First-principles data

r²SCAN+rVV10 on rev-vdW-DF2 geometries run on clean Rh(111) single-crystal surface, ordered monolayer of the amine C10H6F17N (R-NH2 → RNH2*, R = 1H,1H,2H,2H-perfluorodecyl), molecules packed at 3.22 per nm², 2 to a cell (remark: this kind of calculation missed its lab check; such changes were mostly too negative) finished: change in work function on coating = -1.06 eV